diffusion of the pair of substitutional Si and a vacancy on Ta sites along the (0001) twin boundary in WC-type TaN
functional: RPBE
remark: not checked against measurements; not relaxed in its magnetic state
point-defect segregation energy from bulk TaN (negative if exothermic): -1.04 eV